Computed values

Task: estimate the r²SCAN+rVV10 result for Cs₄H₂IBr [P2/m, No. 10].
Answer: mean Bader basin volume (Cs) 42.3 Å³, mean Bader basin volume (H) 23.0 Å³, mean Bader basin volume (I) 59.1 Å³ and mean Bader basin volume (Br) 48.4 Å³

Q: What does r²SCAN give for LaYC₄ [C2/m, No. 12]?
A: The mean Bader basin volume (La) is 20.3 Å³, the mean Bader basin volume (Y) is 14.0 Å³ and the mean Bader basin volume (C) is 14.6 Å³.

Task: estimate the r²SCAN result for Y₂CoSi₃ [P6/mmm, No. 191].
Answer: mean Bader basin volume (Y) 15.2 Å³, mean Bader basin volume (Co) 18.1 Å³ and mean Bader basin volume (Si) 20.6 Å³

Q: What does r²SCAN give for V6CoIr5 [C2/m]?
A: The mean Bader basin volume (V) is 9.2 Å³, the mean Bader basin volume (Co) is 12.8 Å³ and the mean Bader basin volume (Ir) is 18.6 Å³.

Q: What does r²SCAN give for Mg₄Zr [I4/mmm, No. 139]?
A: The mean Bader basin volume (Mg) is 18.0 Å³ and the mean Bader basin volume (Zr) is 39.3 Å³.

Task: estimate the r²SCAN result for DyBi₂O₄Cl [P4/mmm, No. 123].
Answer: mean Bader basin volume (Dy) 12.9 Å³, mean Bader basin volume (Bi) 19.9 Å³, mean Bader basin volume (O) 13.1 Å³ and mean Bader basin volume (Cl) 28.4 Å³

Q: What does r²SCAN+rVV10 give for PdAu₂F₈ [C2/m, No. 12]?
A: The mean Bader basin volume (Pd) is 11.4 Å³, the mean Bader basin volume (Au) is 17.4 Å³ and the mean Bader basin volume (F) is 13.7 Å³.

Q: What does r²SCAN give for LaAl₂Ge₂ [I4/mmm, No. 139]?
A: The mean Bader basin volume (La) is 23.6 Å³, the mean Bader basin volume (Al) is 9.5 Å³ and the mean Bader basin volume (Ge) is 30.2 Å³.

Task: estimate the r²SCAN result for Na₅GeAs₃ [P2₁/c, No. 14].
Answer: mean Bader basin volume (Na) 10.6 Å³, mean Bader basin volume (Ge) 19.7 Å³ and mean Bader basin volume (As) 45.5 Å³

Task: estimate the r²SCAN result for Mg8Pt2Au [Immm].
Answer: mean Bader basin volume (Mg) 6.9 Å³, mean Bader basin volume (Pt) 49.5 Å³ and mean Bader basin volume (Au) 49.1 Å³

Task: estimate the r²SCAN result for Mg₆ZnIn₁₂ [R3̄, No. 148].
Answer: mean Bader basin volume (Mg) 8.1 Å³, mean Bader basin volume (Zn) 25.8 Å³ and mean Bader basin volume (In) 31.7 Å³

Q: What does r²SCAN+rVV10 give for NaTlCa₂Cl₆ [R3, No. 146]?
A: The mean Bader basin volume (Na) is 9.9 Å³, the mean Bader basin volume (Tl) is 32.6 Å³, the mean Bader basin volume (Ca) is 13.1 Å³ and the mean Bader basin volume (Cl) is 34.6 Å³.

Q: What does r²SCAN+U give for Cu2NiIrO6 [P1]?
A: The mean Bader basin volume (Cu) is 8.8 Å³, the mean Bader basin volume (Ni) is 8.7 Å³, the mean Bader basin volume (Ir) is 10.7 Å³ and the mean Bader basin volume (O) is 10.9 Å³.

Q: What does r²SCAN give for Sc₆CuSe₂ [P6̄2m, No. 189]?
A: The mean Bader basin volume (Sc) is 14.8 Å³, the mean Bader basin volume (Cu) is 31.3 Å³ and the mean Bader basin volume (Se) is 29.4 Å³.

Q: What does r²SCAN+rVV10 give for C₁₀H₁₂Co₂N₂O₁₀ [P2₁/c, No. 14]?
A: The mean Bader basin volume (N) is 13.8 Å³, the mean Bader basin volume (H) is 4.3 Å³, the mean Bader basin volume (Co) is 9.2 Å³, the mean Bader basin volume (C) is 8.1 Å³ and the mean Bader basin volume (O) is 15.7 Å³.

Task: estimate the r²SCAN+rVV10 result for FrAlBr₄ [Pnma, No. 62].
Answer: mean Bader basin volume (Fr) 44.6 Å³, mean Bader basin volume (Al) 5.3 Å³ and mean Bader basin volume (Br) 43.3 Å³

Q: What does r²SCAN give for Zr₃SnN₂ [P6₃/mmc, No. 194]?
A: The mean Bader basin volume (Zr) is 13.7 Å³, the mean Bader basin volume (Sn) is 26.5 Å³ and the mean Bader basin volume (N) is 12.5 Å³.

Q: What does r²SCAN give for Ba2Sr6Ni [Fm-3m]?
A: The mean Bader basin volume (Ba) is 53.2 Å³, the mean Bader basin volume (Sr) is 50.4 Å³ and the mean Bader basin volume (Ni) is 58.4 Å³.

Task: estimate the r²SCAN result for Y₈RuGa₂ [C2/m, No. 12].
Answer: mean Bader basin volume (Y) 21.5 Å³, mean Bader basin volume (Ru) 43.3 Å³ and mean Bader basin volume (Ga) 38.4 Å³

Task: estimate the r²SCAN result for LaPdPtGa [P3̄m1, No. 164].
Answer: mean Bader basin volume (La) 21.5 Å³, mean Bader basin volume (Pd) 21.1 Å³, mean Bader basin volume (Pt) 24.0 Å³ and mean Bader basin volume (Ga) 16.2 Å³

Task: estimate the r²SCAN result for LaPtZn₂ [Cmcm, No. 63].
Answer: mean Bader basin volume (La) 21.8 Å³, mean Bader basin volume (Pt) 24.4 Å³ and mean Bader basin volume (Zn) 17.0 Å³

Task: estimate the r²SCAN+U result for SmBiNi2O6 [R3].
Answer: mean Bader basin volume (Sm) 15.3 Å³, mean Bader basin volume (Bi) 13.5 Å³, mean Bader basin volume (Ni) 8.9 Å³ and mean Bader basin volume (O) 12.4 Å³

Q: What does r²SCAN give for LaCoBN [P4/nmm, No. 129]?
A: The mean Bader basin volume (La) is 18.4 Å³, the mean Bader basin volume (Co) is 11.8 Å³, the mean Bader basin volume (B) is 6.6 Å³ and the mean Bader basin volume (N) is 14.2 Å³.

Q: What does r²SCAN+rVV10 give for La3BSe6 [Cmc21]?
A: The mean Bader basin volume (La) is 22.3 Å³, the mean Bader basin volume (B) is 7.3 Å³ and the mean Bader basin volume (Se) is 33.8 Å³.